| crystal | symmetry | system | functional | remark | result |
|---|---|---|---|---|---|
| single Cl_Si defect 1.4 Å beneath the Si-terminated NiSi$_2$(111) surface | - | Cl does not stay on-site when relaxed | BEEF-vdW on rescaled rev-vdW-DF2 geometries | the same calculation in rev-vdW-DF2 missed its lab check on pure metals; metastable, as the impurity lies over 1 eV lower away from the site | ΔE for host + HCl(g) → host with Cl replacing one Si + ½ H$_2$(g) + Si(s) 3.10 eV; segregation energy ΔE$_{seg}$ referenced to a like site 4.6 Å beneath the surface (negative values favour this site) -0.04 eV |
| substitutional defect Mg_Sn in an unsupported 1T-SnS$_2$ sheet one monolayer thick | - | - | r2SCAN+rVV10 | - | equilibrium charge state at midgap 0.00 e |
| amorphous phase of In-Ga-Zn-O with 1:1:4 cation stoichiometry | - | Zn atom (bonded to 5 O at 1.90 to 2.36 Å), undefected host, quenched structure no. 2 | LAK on r2SCAN geometries | such values missed their lab check; a learned potential made the glass | C_Q (e²qQ/h) of ⁶⁷Zn -27.7 MHz |
| hydroxylated (101) face of α-cristobalite SiO$_2$ with 4.9 OH nm⁻² present as single silanols | - | band of the bend of OH bonded to Si (mixed with the motion of the slab's own bonds; Si-O stretch of OH bonded to Si; 2 modes per cell) at the reacting site before the step O-H* + RuCp2 → O-Ru(C5H5)* + CpH, 1.6 nm² supercell | GGA-PBEsol | not checked against measurements; rough, from few k-points | infrared intensity per cell, sum of the two in-plane polarizations 110 km/mol |
| the aqueous cleavage of the Si-O bond of SiF3-OSi(OH)3 (a cluster model of SiO2) by HF with acetic acid | - | 3 further explicit waters, etchant at 1 mol/L, its parts already together, associative path | ωB97M-V/SMD//B3LYP-D4 | this method missed its lab check | Gibbs free energy change for forming the third intermediate (adduct) from the isolated reactants at 25 °C -0.9 kJ mol⁻¹; G(TS4) − G(separated reactants) for Si-O cleavage at 25 °C 13.6 kJ mol⁻¹; relative free energy of the product complex (PC) at 25 °C, with the sum of the isolated reactants set to zero 6.3 kJ mol⁻¹ |
| monolayer SnSe (SnS type) | - | under +4% uniaxial strain along the armchair direction, zigzag lattice constant fixed, relaxed from a polar initial structure | r2SCAN+rVV10 | not checked against measurements | valence band maximum relative to the vacuum above (at 0.80 of the way from Γ to X) -4.831 eV; CBM energy at 0.80 of the distance from Γ to Y, referenced to the top-surface vacuum level -3.311 eV |
| atomic H adlayer on Co/Si-terminated CoSi$_2$(110) | - | 1.21 nm² surface supercell | harmonic free energies on RPBE//rev-vdW-DF2 | not checked against measurements; rough, and ignores reactions | θ$_{eq}$(200 °C, 10 Pa H$_2$) 0.0 per nm²; θ$_{eq}$(300 °C, 10 Pa H$_2$) 0.0 per nm²; θ$_{eq}$(400 °C, 10 Pa H$_2$) 0.0 per nm² |
| an adlayer of Cp on Si-terminated Mo3Si(110) | - | 1.35 nm² cell | optB88-vdW//rev-vdW-DF2 | not checked against measurements | adlayer formation energy per adsorbate at 0.7/nm², with gaseous CH$_4$ and H$_2$ as reference states 5.13 eV; adlayer formation energy per adsorbate at 1.5/nm², with gaseous CH$_4$ and H$_2$ as reference states 5.14 eV; adlayer formation energy per adsorbate at 2.2/nm², with gaseous CH$_4$ and H$_2$ as reference states 5.18 eV; adlayer formation energy per adsorbate at 3.0/nm², with gaseous CH$_4$ and H$_2$ as reference states 5.15 eV; adlayer formation energy per adsorbate at 3.7/nm², with gaseous CH$_4$ and H$_2$ as reference states 5.46 eV; adlayer formation energy per adsorbate at 4.4/nm², with gaseous CH$_4$ and H$_2$ as reference states 5.65 eV |
| α-Al$_2$O$_3$ | R$\bar{3}$c | iridium substitutional on aluminum (IrAl), net magnetization 1 μB (q = -3), 0 μB (q = -4) | DD-r2SCAN | one charge is never the lowest (negative U); an unsure charge correction; one vibration describes it poorly; such values missed their lab check | S (q = -3, from the q = -4 geometry) 57; effective vibrational energy ħΩ of the charge -3 state along the -3/-4 configuration coordinate 32 meV; S (q = -4, from the q = -3 geometry) 39; effective vibrational energy ħΩ of the charge -4 state along the -3/-4 configuration coordinate 43 meV; luminescence band width at 0 K for capture of a hole by the defect with charge -4 0.53 eV |
| AlN with dual cation substitution by Mg (25%) and Hf (25%) in the layered-hexagonal (h-BN-type) phase, layers held planar | - | 0 GPa, Al$_{24}$Mg$_{12}$Hf$_{12}$N$_{48}$ quasirandom supercell, single configuration | HSE06 on r2SCAN+rVV10 geometries | this method missed its lab check | calculated band gap (counting any defect levels) 2.27 eV |
| gaseous (1,3-cyclohexadiene)(methylcyclopentadienyl)iridium (Ir(MeCp)(chd)) | - | C atom (bonded to H, 2 C and Ir; C-C 1.42 to 1.43 Å, C-Ir 2.27 Å; one of 2 alike), isolated, in vacuum | PBEsol ΔSCF on r2SCAN+rVV10 geometries | its lab check passed, but lacked some of these elements | C 1s XPS binding energy on the vacuum scale with single-line experimental calibration 290.17 eV; C 1s BE shift from C with 4 bonded H neighbors in CH$_4$ vapor -0.67 eV |
| amorphous phase of In-Ga-Zn-O with 1:1:2 cation stoichiometry | - | Zn atom (bonded to 4 O at 1.83 to 2.30 Å), undefected host, quenched structure no. 6 | LAK on r2SCAN geometries | such values missed their lab check; a learned potential made the glass | C_Q (e²qQ/h) of ⁶⁷Zn 42.8 MHz |
| (Mg, Sn)-codoped w-AlN with Mg on 4.17% and Sn on 4.17% of cation sites | - | 0 GPa, Al$_{44}$Mg$_2$Sn$_2$N$_{48}$ quasirandom supercell, single configuration | GGA-PBEsol | - | static dielectric constant perpendicular to c at fixed strain 8.47; c-axis static dielectric constant, strain-clamped 10.09 |
| CH$_2$NH_ads on nickel (111) | - | - | detailed balance with unit sticking on r2SCAN+rVV10//rev-vdW-DF2 | the same calculation in rev-vdW-DF2 missed its lab check on binding energies | log10 of the rate constant for desorption in s⁻¹ at 200 °C 0.7; log10 of the rate constant for desorption in s⁻¹ at 300 °C 3.6; log10 of the rate constant for desorption in s⁻¹ at 400 °C 5.6 |
| Cl/Ru(0001) at a coverage of 11.9 atoms/nm² | - | recoil ejection of Cl from the surface, Cl recoil perpendicular to and away from the surface, outermost site, 1 Cl–Ru surface bond, cell area 0.76 nm², 0 K | r²SCAN | - | initial length of the Cl–Ru bond to the surface 2.33 angstrom; q$_{Bader}$ of the kicked Cl (before the kick) -0.44 e; average Bader charge on the bonded Ru neighbours prior to recoil 0.22 e |
| slab model of the monoclinic ZrO$_2$ (001) surface (P21/c, free-standing, 8 cation layers) | - | 2 O replaced by 2 F apiece on each surface per 27 Å² cell | r2SCAN+rVV10 | not checked against measurements | average bond distance of surface fluorine coordinated by 1 cation 1.89 angstrom; average Bader charge q(F) at surface sites with 1 nearest-neighbour cation -0.65 e; mean d(M–F_2c) at the surface 2.10 angstrom; average Bader charge of surface F_2c -0.75 e; mean d(M–O_3c) at the surface 2.11 angstrom; average Bader charge of surface O_3c -1.31 e |
| the second transition state in the aqueous cleavage of the Ti-N bond of Ti(OH)3-NHTi(OH)3 (a cluster model of the oxidised surface of a nitride of Ti) by HF2⁻ with NH4⁺ | - | 3 further explicit waters, etchant at 1 mol/L, its parts already together, a path on which the metal first binds the new group; at this point: Ti-F forms | ωB97M-V/SMD//B3LYP-D4 | - | WBI(Ti–N_leaving) 0.50; IAO charge on the central Ti atom 1.51 e; IAO charge on the leaving N -0.94 e; Wiberg bond order (WBO) of the forming titanium–fluorine bond 0.04 |
| NiSi | Pmmn | with the a axis shorter than b | RPBE | not checked against measurements | ballistic conductance per unit area across the (001) plane 0.618 ×10¹⁵ S/m²; ballistic conductance per unit area across the (100) plane 0.535 ×10¹⁵ S/m²; ballistic conductance per unit area across the (010) plane 0.510 ×10¹⁵ S/m²; ballistic conductance per unit area across the (110) plane 0.522 ×10¹⁵ S/m²; ballistic conductance per unit area across the (101) plane 0.599 ×10¹⁵ S/m²; ballistic conductance per unit area across the (011) plane 0.575 ×10¹⁵ S/m² |
| uncovered amorphous HfO$_2$ surface | - | reaction Hf* + 4 CF3COOH(g) → Hf vacancy holding 4 H + Hf(CF3COO)4(g) at a top Hf atom (originally bonded to 5 O), surface unit cell of 1.19 nm² | ωB97M-V//r2SCAN+rVV10 | r2SCAN+rVV10 missed its lab check on which materials etch; one patch of a glass that a learned potential made | overall reaction energy, normalised to the number of atoms removed -3.18 eV |
| Ga-Zn-O in the amorphous phase (Ga:Zn at. ratio 1:5) | - | Zn atom (neighbours O at 1.92, 1.98, 2.01, 2.22 and 2.41 Å; nearest metal Ga at 2.93 Å; 2.65 Å from the defect) at interstitial H (charge 0; as H on metal; nearest metals Zn at 1.8 Å, Zn at 1.8 Å, Zn at 2.7 Å, Zn at 2.9 Å and Zn at 2.9 Å) | HSE06 on r2SCAN geometries | a learned potential made the glass; the isotropic part lacks core polarization; this form is never the stable one in HSE06 | ⁶⁷Zn Fermi contact coupling constant -8.3 MHz; smallest-magnitude ⁶⁷Zn A-tensor principal component -8.0 MHz; principal ⁶⁷Zn HFCC (middle in magnitude) -8.4 MHz; largest-magnitude principal value of the ⁶⁷Zn hyperfine tensor -8.4 MHz |
| amorphous Si3N4 with 4.3 NH2 and 4.3 NH per nm² | - | reaction N-H* + MoCl5 → N-MoCl4* + HCl at a full inhibitor layer of trichloro(propyl)silane (bound by Si(nPr)Cl3 + H* → SiC3H7Cl2* + HCl; 2.6 per nm²), less one molecule per cell,, 1.16 nm² cell, gas at 10 Pa | transition-state theory on optB88-vdW//r2SCAN+rVV10 | not checked against measurements; from a constrained structure, not a true saddle; its edge-sharing tetrahedra may be unusually reactive; one patch of a glass that a learned potential made; the separated products may be too high; the slab has a lower form; with estimated vibrations | log10 of the net rate per site in s⁻¹ at 250 °C, ignoring competing reactions -6.0; log10 of the net rate per site in s⁻¹ at 400 °C, ignoring competing reactions -5.1; log10 of the net rate per site in s⁻¹ at 550 °C, ignoring competing reactions -4.6 |
| t-Hf$_{0.5}$Zr$_{0.5}$O$_2$:Ga (P42/nmc) with 6.25% Ga on the cation sublattice and 1.56% charge-compensating V_O on the O sublattice | - | in-plane lattice fixed to the polar phase's (001) plane at -1% biaxial strain, most stable orientation of this phase, one Hf$_{15}$Zr$_{15}$Ga$_2$O$_{63}$ special quasirandom structure | DFT-LDA | not checked against measurements | smallest pseudocubic lattice constant 4.936 angstrom; intermediate pseudo-cubic cell parameter 5.025 angstrom; longest pseudocubic lattice parameter 5.133 angstrom |
| reaction of [Ba(H$_2$O)$_9$]²⁺ with C$_2$H$_4$NO$_2$⁻ in water to give [Ba(C$_2$H$_4$NO$_2$)(H$_2$O)$_8$]⁺ and H$_2$O | - | ligand, in any protonation state: glycinate | r2SCAN-D4/SMD//B3LYP-D4 with no outer waters | the same calculation in ωB97M-V/SMD missed its lab check; the method's mean absolute error on like measurements is 8.8 log units | log10 of the complex formation constant at 25 °C 3.6 |
| layered hexagonal phase of AlN with a lutetium cation fraction of 8.33%, constrained to stay flat | - | in-plane lattice fixed to that of wurtzite (0001) at +2% biaxial strain, one Al$_{44}$Lu$_4$N$_{48}$ special quasirandom structure | GGA-PBEsol | not checked against measurements | unit-cell edge length a 3.228 angstrom; unit-cell parameter c 4.370 angstrom |
| the transition state of the gas-phase silylation Ir(MeCp)(chd) + SiH4 → Ir(SiH3)(chd) + MeCpH | - | singlet path; MeCpH: 1-methylcyclopentadiene, chd: 1,3-cyclohexadiene | ωB97X-D3(BJ) | - | imaginary frequency magnitude 739 cm-1; Ir···H separation in the additional bonding contact between the reactants 1.66 angstrom; bond order (Mayer) of the additional Ir···H bonding interaction between the reactants 0.54; sum of Hirshfeld atomic charges Σq over the fragment from reactant 1 0.14 e |
| gaseous Ti(NCO)4 | - | name: tetrakis(isocyanato)titanium | binary-encounter-Bethe (BEB) theory on Hartree-Fock orbitals with an ωB97M-V threshold | not checked against measurements; Hartree-Fock's electronic state may differ from DFT's | electron-impact TICS at 12 eV 0.227 Å²; electron-impact TICS at 15 eV 1.33 Å²; electron-impact TICS at 20 eV 3.91 Å²; electron-impact TICS at 30 eV 9.71 Å²; electron-impact TICS at 50 eV 15.5 Å²; electron-impact TICS at 70 eV 17.6 Å² |
| In-Ga-O in the amorphous phase (In:Ga at. ratio 3:1) | - | Ga atom (bonded to 5 O; 3.02 Å from the defect) at interstitial H (charge -1; as H on metal; nearest metals In at 1.8 Å, In at 1.9 Å, Ga at 2.8 Å, Ga at 3.0 Å and Ga at 3.7 Å) | r²SCAN | such values missed their lab check; a learned potential made the glass; usually not the lowest form at this charge | nuclear quadrupole coupling constant C_Q of ⁷¹Ga 10.9 MHz; asymmetry parameter η of the electric field gradient tensor 0.87 |
| amorphous InGaZnO4 (cooled at 3 K/ps) | - | O vacancy (charge +1; the missing O was bonded to 1 In, 1 Ga and 2 Zn; nearest metals Ga at 1.8 Å, Zn at 2.1 Å, Zn at 2.5 Å, In at 2.6 Å and Ga at 3.5 Å) | LAK on r2SCAN geometries | not checked against measurements; a learned potential made the glass; it may ionize in a larger cell; this form is never the stable one in HSE06 | overall ESR hyperfine broadening from In, Ga and H nuclei (standard deviation σ) 57.5 mT; standard deviation of the full EPR spectrum due to In, Ga and H hyperfine splittings excluding the largest-contributing nucleus 14.7 mT; participation ratio P of the spin distribution (~170-atom cell, whole cell = 1) 0.055 |
| gas-phase reaction SnMe3I → SnMe3 + I | - | - | CCSD(T)//PBE0-D3(BJ) | - | bond dissociation enthalpy (BDE) at 298 K 297.1 kJ mol⁻¹ |
| unsupported ($\bar{2}$01) thin film of β-phase (C2/m) Ga$_2$O$_3$ with a thickness of 6 cation layers | - | indices based on a 12.2 × 3.0 × 5.8 Å unit cell, 2×1 supercell, coverage of 4 HF per 45 Å² on each side | r2SCAN on r2SCAN+rVV10 geometries | not checked against measurements | surface energy σ (mean of both faces, relative to the crystal and free HF at 0 K) -0.98 J m-2; energy relative to the bulk β (C2/m) phase and free HF at 0 K -229.4 meV per cation; integral adsorption energy per HF, starting from the uncovered film (negative for exothermic uptake) -1.444 eV |
| orthorhombic Pca2_1 ZrO$_2$ with Al and Ge on 12.5% and 6.25% of the cation sites and compensating V_O on 3.12% of the O sites | - | 0 GPa, Zr$_{26}$Al$_4$Ge$_2$O$_{62}$ quasirandom supercell, single configuration | r2SCAN+rVV10 | the polar phase is strongly distorted | effective CN of O 2.9; average length of bonds to O 2.059 angstrom |
| 4H-SiC | - | pair made of oxygen in an interstitial position and oxygen in an interstitial position (O$_{\mathrm{i}}$–O$_{\mathrm{i}}$), 4H polytype, charge +1, spin 1/2, about Cs symmetry, nucleus: C with 4 Si at 1.87 to 1.90 Å, 2.93 Å from the atom with the most spin, mean of 2 alike | DD-PBE0 on HSE06 geometries | this charge is never the stable one | isotropic ¹³C hyperfine coupling constant 13.1 MHz; dipolar part of the ¹³C hyperfine interaction, (A∥ − A$_{iso}$)/2 2.72 MHz; Voronoi atomic spin population ρ 0.023 electrons |